First-principles data

DD-RSH-CAM with spin-orbit coupling predicts that SiSeS (P2<sub>1</sub>/c, monoclinic) has a calculated E<sub>gap</sub> of 4.11 eV.
G0W0 with spin-orbit coupling predicts that K6Li5TlBa5Zn6GeF36 (Cm) has a calculated E<sub>gap</sub> of 6.60 eV.
r2SCAN+rVV10 predicts that CdHg<sub>3</sub>K<sub>8</sub>Te<sub>4</sub> (P4mm, tetragonal) (NM calculation) has a calculated E<sub>gap</sub> of 1.58 eV.
HSE06 predicts that V<sub>7</sub>Ti<sub>16</sub>PdO<sub>40</sub> (P-1, triclinic) has a calculated E<sub>gap</sub> of 1.37 eV.
HSE06 gives Zn<sub>3</sub>K<sub>2</sub>H<sub>8</sub> (P2<sub>1</sub>/c, monoclinic) a calculated E<sub>gap</sub> of 4.70 eV.
r2SCAN+rVV10 predicts that Pd<sub>9</sub>Zr<sub>3</sub>Rb<sub>2</sub>P<sub>7</sub> (P-6, hexagonal) has a calculated E<sub>gap</sub> of 0.00 eV.
HSE06 predicts that MgLiOF (P4/mmm, tetragonal) has a calculated E<sub>gap</sub> of 4.80 eV.
HSE06 predicts that B<sub>5</sub>C<sub>2</sub>N<sub>5</sub> (Pmma, orthorhombic) has a calculated E<sub>gap</sub> of 1.87 eV.
HSE06 gives Mg<sub>3</sub>Y<sub>6</sub>O<sub>2</sub>N<sub>2</sub>Se<sub>6</sub>F<sub>2</sub> (P-1, triclinic) a calculated E<sub>gap</sub> of 3.50 eV.
HSE06 gives Mo<sub>14</sub>V<sub>13</sub>AuO<sub>77</sub> (R3, rhombohedral) a calculated E<sub>gap</sub> of 2.31 eV.
HSE06 predicts that MoYCa<sub>2</sub>O<sub>5</sub>N (Cmc2<sub>1</sub>, orthorhombic) has a calculated E<sub>gap</sub> of 4.14 eV.
Experimentally, CaO (Fm-3m) has a band gap of 7.0 eV. GW (G₀W₀@r2SCAN) gives CaO (P6<sub>3</sub>/mmc, hexagonal) a calculated E<sub>gap</sub> of 6.59 eV.